With r2SCAN, we obtain for Hf3Ga4 (space group Cmcm) an interband ε2 (3 eV) of 15 and an interband ε2 (5 eV) of 12.